Simulation summary

| compound | method | remark | reaction energy (each species adsorbed separately) [eV] |
|---|---|---|---|
| BBB(ads) → B2(ads) + B(ads) on CoAl(110) with mixed Al/Co termination | rev-vdW-DF2 | not checked against measurements; the surface itself rearranges | 0.59 |